At the DD-RSH-CAM level, Ge on As's site in Al8SbAs7 (space group F-43m) (an ordered alloy, on the 24g site with 4 Al neighbours at a mean 2.47 Å) shows a nearest-neighbour distance dNN of Ge (neighbour: Al), charge 0 of 2.46 angstrom, a germanium displacement from the lattice site in the 0 charge state of 0.09 angstrom, a nearest-neighbour distance dNN of Ge (neighbour: Al), charge -1 of 2.43 angstrom and a germanium displacement from the lattice site in the -1 charge state of 0.02 angstrom.